DFT results

Zr$_3$Al$_3$C$_5$(0001) [P6$_3$/mmc]/ZnO(0001)A [P6$_3$mc] junction by r²SCAN+rVV10 (remark: this method failed a lab check: work of separation) → work of separation (WoS) 2.81 J m⁻²
MoP(10-11) [P-6m2]/SrS(100) [Fm-3m] junction by r²SCAN+rVV10 (remark: this method failed a lab check: work of separation) → work of separation (WoS) 1.45 J m⁻²
NaBr(100) [Fm-3m]/SrH$_2$(011) [Pnma] junction by r²SCAN+rVV10 → work of separation (WoS) 0.396 J m⁻², shortest film–substrate distance 2.30 Å, interface dipole barrier 0.167 eV
W(110) deposited on zircon-type ZrSiO$_4$(100) by r²SCAN+rVV10 (remark: this method failed a lab check: a work of adhesion's change between two substrates) → interfacial cleavage energy 1.22 J m⁻², work of adhesion (limited to the metal's work of cohesion) 1.22 J m⁻², contact angle 133 degrees